First-principles data

Task: estimate the transition-state theory on r²SCAN+rVV10 result for one Ne atom in non-crystalline SiO₂ (remark: a learned potential made the glass; uncertain by an order of magnitude or more).
Answer: median log10 gas permeability over 5 cells (mol·m⁻¹·s⁻¹·Pa⁻¹, dilute limit, 200 °C) -16.7, median log10 gas permeability over 5 cells (mol·m⁻¹·s⁻¹·Pa⁻¹, dilute limit, 400 °C) -15.8 and median log10 gas permeability over 5 cells (mol·m⁻¹·s⁻¹·Pa⁻¹, dilute limit, 900 °C) -14.9

Task: estimate the transition-state theory on r²SCAN+rVV10 result for one H2 molecule in a-SiN:H with 20 at.% H (Si₄₄N₆₂H₂₆ model) (at one cell's bottleneck, in a ring of 6 Si and 6 N atoms, centred 1.72 Å from the nearest atom of the undisturbed glass, closest contact H to H 1.76 Å) (remark: not checked against measurements; the glass is a bond-switching model; uncertain by an order of magnitude or more; a real film may be far more permeable).
Answer: log10 of that cell's dilute-gas permeability in mol/(m s Pa) at 25 °C -40.4, log10 of that cell's dilute-gas permeability in mol/(m s Pa) at 200 °C -30.3 and log10 of that cell's dilute-gas permeability in mol/(m s Pa) at 400 °C -25.2

Q: What does transition-state theory on r²SCAN+rVV10 give for one NH3 molecule in borophosphosilicate glass with three B and two P to 14 Si (modelled as Si28B6P4O75) (remark: not checked against measurements; the glass is a bond-switching model; may hold only below about 10^-1 Pa; uncertain by an order of magnitude or more; a real film may be far more permeable; in some cells a lower path may be missing, or the barrier is only a lower bound for its path)?
A: The median log10 gas permeability over 5 cells (mol·m⁻¹·s⁻¹·Pa⁻¹, dilute limit, 25 °C) is -23.1.

Q: What does transition-state theory on r²SCAN+rVV10 give for one H2 molecule in fluorinated silica glass (SiOF) at 7 at.% F (simulated as Si₃₆F₈O₆₈) (at one cell's bottleneck, in a ring of 7 Si and 7 O atoms, centred 2.06 Å from the nearest atom of the undisturbed glass, closest contact H to O 2.37 Å) (remark: not checked against measurements; the glass is a bond-switching model; uncertain by an order of magnitude or more; a real film may be far more permeable)?
A: The log10 of that cell's dilute-gas permeability in mol/(m s Pa) at 25 °C is -18.0, the log10 of that cell's dilute-gas permeability in mol/(m s Pa) at 200 °C is -16.0, the log10 of that cell's dilute-gas permeability in mol/(m s Pa) at 400 °C is -15.0 and the log10 of that cell's dilute-gas permeability in mol/(m s Pa) at 900 °C is -13.8.

Task: estimate the transition-state theory on PBE0-D3(BJ) on r²SCAN+rVV10 geometries result for one N2 molecule in amorphous SiBCN with 8% H (modelled as Si28B24N54C8H10) (remark: not checked against measurements; the glass is a bond-switching model; for the intact gas, which may also react with the glass; uncertain by an order of magnitude or more; a real film may be far more permeable; in some cells what the saddle joins is unconfirmed, or the top is approximate, as no saddle converged, or counted from a lower form of the glass).
Answer: median log10 gas permeability over 5 cells (mol·m⁻¹·s⁻¹·Pa⁻¹, dilute limit, 25 °C) -37.2, median log10 gas permeability over 5 cells (mol·m⁻¹·s⁻¹·Pa⁻¹, dilute limit, 200 °C) -29.2 and median log10 gas permeability over 5 cells (mol·m⁻¹·s⁻¹·Pa⁻¹, dilute limit, 400 °C) -25.0

Q: What does transition-state theory on r²SCAN+rVV10 give for one H2O molecule in amorphous silicon oxycarbide with 9% C and no H (modelled as Si42C10O64) (at one cell's bottleneck, in a ring of 14 Si, 2 C and 12 O atoms, centred 2.95 Å from the nearest atom of the undisturbed glass, closest contact H to O 2.17 Å) (remark: not checked against measurements; the glass is a bond-switching model; for the intact gas, which may also react with the glass; uncertain by an order of magnitude or more; a real film may be far more permeable)?
A: The log10 of that cell's dilute-gas permeability in mol/(m s Pa) at 200 °C is -11.9, the log10 of that cell's dilute-gas permeability in mol/(m s Pa) at 400 °C is -12.5 and the log10 of that cell's dilute-gas permeability in mol/(m s Pa) at 900 °C is -12.9.

Task: estimate the transition-state theory on r²SCAN+rVV10 result for one H2 molecule in amorphous Si3N4 (remark: not checked against measurements; a learned potential made the glass; for the intact gas, which may also react with the glass; uncertain by an order of magnitude or more; a real film may be far more permeable; in some cells the gas reacts beyond the saddle).
Answer: median log10 gas permeability over 5 cells (mol·m⁻¹·s⁻¹·Pa⁻¹, dilute limit, 25 °C) -63.1, median log10 gas permeability over 5 cells (mol·m⁻¹·s⁻¹·Pa⁻¹, dilute limit, 200 °C) -44.7, median log10 gas permeability over 5 cells (mol·m⁻¹·s⁻¹·Pa⁻¹, dilute limit, 400 °C) -35.5 and median log10 gas permeability over 5 cells (mol·m⁻¹·s⁻¹·Pa⁻¹, dilute limit, 900 °C) -26.1

Q: What does transition-state theory on r²SCAN on r²SCAN+rVV10 geometries give for one H2 molecule in amorphous TiSi2O6 (remark: not checked against measurements; a learned potential made the glass; uncertain by an order of magnitude or more; a real film may be far more permeable)?
A: The median log10 gas permeability over 5 cells (mol·m⁻¹·s⁻¹·Pa⁻¹, dilute limit, 25 °C) is -21.9, the median log10 gas permeability over 5 cells (mol·m⁻¹·s⁻¹·Pa⁻¹, dilute limit, 200 °C) is -18.6, the median log10 gas permeability over 5 cells (mol·m⁻¹·s⁻¹·Pa⁻¹, dilute limit, 400 °C) is -16.9 and the median log10 gas permeability over 5 cells (mol·m⁻¹·s⁻¹·Pa⁻¹, dilute limit, 900 °C) is -15.1.